Computed values

r²SCAN+rVV10 predicts that SiTeSe (C2/m) has an interband ε2 (3 eV) of 2.7 and an interband ε2 (5 eV) of 9.1.

r²SCAN predicts that Zr4InSn (P4/mcc) has an interband ε2 (3 eV) of 13 and an interband ε2 (5 eV) of 10.

r²SCAN gives Y2Rh2Sn3 (C2/m) an interband ε2 (3 eV) of 11 and an interband ε2 (5 eV) of 11.

r²SCAN predicts that Y3Rh2Ir7 (R-3m) has an interband ε2 (3 eV) of 19 and an interband ε2 (5 eV) of 6.6.

r²SCAN gives Sc5RuIr4 (P4/mmm) an interband ε2 (0.5 eV) of 56, an interband ε2 (0.75 eV) of 64, an interband ε2 (1 eV) of 74, an interband ε2 (1.25 eV) of 39, an interband ε2 (1.5 eV) of 24 and an interband ε2 (2 eV) of 11.

r²SCAN gives MgPt3B (C2) an interband ε2 (3 eV) of 14 and an interband ε2 (5 eV) of 7.3.

r²SCAN gives ZrCo2Zn (Fm-3m) an interband ε2 (3 eV) of 14 and an interband ε2 (5 eV) of 8.1.

r²SCAN predicts that Sc2Pt2GeSi3 (Cm) has an interband ε2 (3 eV) of 17 and an interband ε2 (5 eV) of 11.

r²SCAN predicts that Ba3Pd2Au3 (Cmcm) has an interband ε2 (3 eV) of 7.9 and an interband ε2 (5 eV) of 4.3.

r²SCAN gives Ni2In-type MnFeGe (P63/mmc) an interband ε2 (3 eV) of 12 and an interband ε2 (5 eV) of 9.6.

r²SCAN predicts that MgRu5Ga6 (Immm) has an interband ε2 (3 eV) of 12 and an interband ε2 (5 eV) of 8.0.

r²SCAN gives CaMg3In2 (C2/m) an interband ε2 (3 eV) of 11 and an interband ε2 (5 eV) of 2.2.

r²SCAN gives Sr2Pd4GeSi3 (P-4m2) an interband ε2 (3 eV) of 3.7 and an interband ε2 (5 eV) of 6.1.

r²SCAN+rVV10 gives Y3In3TiSe8 (R-3m) an interband ε2 (0.5 eV) of 2.6, an interband ε2 (0.75 eV) of 3.5, an interband ε2 (1 eV) of 5.8, an interband ε2 (1.25 eV) of 7.2, an interband ε2 (1.5 eV) of 5.0 and an interband ε2 (2 eV) of 3.0.

r²SCAN predicts that RhPdZnIn (F-43m) has an interband ε2 (0.5 eV) of 40, an interband ε2 (0.75 eV) of 22, an interband ε2 (1 eV) of 15, an interband ε2 (1.25 eV) of 13, an interband ε2 (1.5 eV) of 12 and an interband ε2 (2 eV) of 14.

r²SCAN gives WCr (Imma) an interband ε2 (3 eV) of 25 and an interband ε2 (5 eV) of 18.

r²SCAN gives WIr2Zn (P4/mmm) an interband ε2 (3 eV) of 20 and an interband ε2 (5 eV) of 13.

r²SCAN gives HfTi5 (Immm) an interband ε2 (0.5 eV) of 38, an interband ε2 (0.75 eV) of 65, an interband ε2 (1 eV) of 48, an interband ε2 (1.25 eV) of 30, an interband ε2 (1.5 eV) of 25 and an interband ε2 (2 eV) of 28.

r²SCAN gives ordered CaIn0.8Ga0.2 (P4/mmm) an interband ε2 (0.5 eV) of 7.3, an interband ε2 (0.75 eV) of 10, an interband ε2 (1 eV) of 12, an interband ε2 (1.25 eV) of 17, an interband ε2 (1.5 eV) of 20 and an interband ε2 (2 eV) of 10.

r²SCAN gives LaY2Ru2 (P4/mbm) an interband ε2 (0.5 eV) of 32, an interband ε2 (0.75 eV) of 40, an interband ε2 (1 eV) of 48, an interband ε2 (1.25 eV) of 47, an interband ε2 (1.5 eV) of 40 and an interband ε2 (2 eV) of 26.

r²SCAN gives La2PdZn4Ga3 (P-4m2) an interband ε2 (3 eV) of 12 and an interband ε2 (5 eV) of 7.8.

r²SCAN predicts that YNiAl3 (Pnma) has an interband ε2 (3 eV) of 17 and an interband ε2 (5 eV) of 9.3.

r²SCAN gives TiRhPtCu (F-43m) an interband ε2 (3 eV) of 27 and an interband ε2 (5 eV) of 8.8.

r²SCAN predicts that La3Ga2Al (P4/mmm) has an interband ε2 (3 eV) of 10 and an interband ε2 (5 eV) of 6.2.

r²SCAN gives CaMg3 (P63/mmc) an interband ε2 (0.5 eV) of 143, an interband ε2 (0.75 eV) of 54, an interband ε2 (1 eV) of 25, an interband ε2 (1.25 eV) of 23, an interband ε2 (1.5 eV) of 13 and an interband ε2 (2 eV) of 7.5.

r²SCAN predicts that Tb2Mo3Si4 (P21/c) has an interband ε2 (3 eV) of 16 and an interband ε2 (5 eV) of 10.

r²SCAN gives MgTiRh2 (P4/mmm) an interband ε2 (0.5 eV) of 60, an interband ε2 (0.75 eV) of 50, an interband ε2 (1 eV) of 40, an interband ε2 (1.25 eV) of 34, an interband ε2 (1.5 eV) of 31 and an interband ε2 (2 eV) of 17.

r²SCAN gives Nb5Pt4Au (P4/mmm) an interband ε2 (0.5 eV) of 57, an interband ε2 (0.75 eV) of 37, an interband ε2 (1 eV) of 39, an interband ε2 (1.25 eV) of 38, an interband ε2 (1.5 eV) of 38 and an interband ε2 (2 eV) of 28.

r²SCAN predicts that TaMoMn4 (F-43m) has an interband ε2 (0.5 eV) of 72, an interband ε2 (0.75 eV) of 51, an interband ε2 (1 eV) of 41, an interband ε2 (1.25 eV) of 39, an interband ε2 (1.5 eV) of 38 and an interband ε2 (2 eV) of 29.

r²SCAN predicts that Cu3Te2S2 (C2/m) has an interband ε2 (0.5 eV) of 24, an interband ε2 (0.75 eV) of 21, an interband ε2 (1 eV) of 20, an interband ε2 (1.25 eV) of 22, an interband ε2 (1.5 eV) of 21 and an interband ε2 (2 eV) of 17.

r²SCAN gives AgAl (P4/nmm) an interband ε2 (3 eV) of 16 and an interband ε2 (5 eV) of 2.7.

r²SCAN predicts that YRhBN (P4/nmm) has an interband ε2 (0.5 eV) of 10, an interband ε2 (0.75 eV) of 32, an interband ε2 (1 eV) of 36, an interband ε2 (1.25 eV) of 14, an interband ε2 (1.5 eV) of 9.4 and an interband ε2 (2 eV) of 11.